{"formula": "octafluorocyclobutane adsorbed on Mo(110), with half a layer of O in threefold hollows (2×1)", "case": "coverage 0.89 × 10¹⁴ cm⁻², molecular state", "xc": "rev-vdW-DF2", "remark": "not checked against measurements", "adsorption energy E_ads (negative = exothermic) [eV]": -0.33}
{"formula": "NO adsorbed on Ru(0001) in the presence of 1.3 preadsorbed ethylbenzene molecules per nm²", "case": "1.59 nm² cell, PhEt: ethylbenzene", "xc": "rev-vdW-DF2", "remark": "this method missed its lab check on clean surfaces", "E_ads (negative if bound) [eV]": -2.95}
{"formula": "O2 adsorbed on fluorinated monoclinic HfO2(-111), with 18.3 F per nm²", "case": "coverage 0.76 per nm², intact", "xc": "RPBE-D3//r²SCAN+rVV10", "remark": "not checked against measurements; the surface is metastable, as it has a lower form", "adsorption energy E_ads (negative = exothermic) [eV]": -0.05}
{"formula": "H2S on an amorphous Al2O3 film surface with [OH] = 7.2 nm⁻²", "case": "coverage 0.90 × 10¹⁴ cm⁻², molecular state", "xc": "RPA+rSE@PBEsol//r²SCAN+rVV10", "remark": "not checked against measurements; one small patch, and a learned potential made the glass; the surface is metastable, as it has a lower form", "adsorption energy E_ads (negative = exothermic) [eV]": -0.55}
{"formula": "RuCpEt(CO)2 adsorbed on α-cristobalite SiO2(101) with 2.4 OSiMe3 and 2.4 OH per nm²", "case": "coverage 0.61 × 10¹⁴ cm⁻², molecular state", "xc": "rev-vdW-DF2//r²SCAN+rVV10", "remark": "not checked against measurements; one of several forms of this termination", "adsorption energy E_ads (negative = exothermic) [eV]": -0.48}
{"formula": "N atom adsorbed on pristine Si(100) in the p(2×2) buckled-dimer reconstruction", "case": "coverage of 0.85 nm⁻²", "xc": "r²SCAN+rVV10", "remark": "this method missed its lab check", "adsorption energy E_ads (negative = exothermic) [eV]": -5.27, "adsorption energy using one-half the total energy of free N2 as the zero [eV]": -0.47}
{"formula": "HfCp2Cl2 adsorbed on bare RuO2(110)", "case": "coverage 0.85 × 10¹⁴ cm⁻², molecular state", "xc": "rev-vdW-DF2", "remark": "the same calculation in r2SCAN+rVV10 missed its lab check; at best metastable, as a reacted form is lower in r2SCAN+rVV10", "adsorption energy E_ads (negative = exothermic) [eV]": -1.95}
{"formula": "O3 adsorbed on fluorinated bixbyite Y2O3(111), with 3.1 bridging F per nm²", "case": "coverage 0.52 per nm², intact", "xc": "HSE06-D3//r²SCAN+rVV10", "remark": "not checked against measurements; the gap nearly closes, so it's sensitive to the cell and method", "adsorption energy E_ads (negative = exothermic) [eV]": -0.55}